Simulation summary

Compound & Space group & System & lab value & Method & Remark & Result \\
\hline
monoclinic YScSi$_2$O$_7$ & #5 & C2 order with 100% unlike pairs & - & SCAN & - & calculated E$_g$ 5.37 eV \\
T1-phase NaNbO3 & Cmcm & -4.5% biaxial strain in the (001) plane & - & DFT (PBE) & - & harmonic average of the effective mass of holes over crystal directions 2.171 m_0 \\
trigonal PtAgSn$_2$ & #164 & - & - & PET-OMat-S (machine-learned potential) & - & Voigt–Reuss–Hill shear modulus 19.16 GPa; Hill Young's modulus E$_H$ 52.51 GPa; elastic stiffness constant C$_{11}$ 78.71 GPa; elastic stiffness constant C$_{12}$ 51.17 GPa; elastic stiffness constant C$_{13}$ 62.31 GPa; elastic stiffness constant C$_{33}$ 119.9 GPa \\
ZrPbSi3Ge5 & P1 & - & - & PET-OMat-S (machine-learned potential) & - & lowest zone-center optical phonon frequency (negative if imaginary) 37.93 cm-1 \\
VSSe & - & 2D sheet, +0.5% biaxial strain in its plane & - & DFT (PBEsol) & - & electronic density of states near the Fermi level (within about 0.2 eV) 0.667 states/eV per atom; spin polarization P close to the Fermi level -8.20 %; largest atomic spin magnetic moment 0.314 μB; energy difference ΔE with respect to the unstrained lattice 0.422 meV/atom; average in-plane stress σ$_{2D}$ (+ tensile, − compressive) 0.515 N/m \\
rhombohedral CoNi$_2$TeO$_6$ & #146 & -1.5% biaxial strain in the (0001) plane & - & DFT (PBE) & - & largest atomic spin magnetic moment 2.469 μB; energy difference ΔE with respect to the unstrained lattice 4.386 meV/atom; half-trace of the in-plane stress tensor (compression negative) -4.159 GPa \\
cubic PbSnS$_2$ & #227 & - & PbSnS2 (Pnma): optical gap = 1.05 eV & HSE06 hybrid DFT & doubtful: the step to a band edge, which was taken from another method's bands, may not hold here & calculated E$_g$ 0.00 eV \\
tetragonal GeO$_2$ (germanium oxide) & #141 & - & GeO2 (phase not stated): formation enthalpy = -551 kJ/mol, or -1.9 eV/atom (298 K) & PBE+D3(BJ) & - & formation energy -1.51 eV per atom \\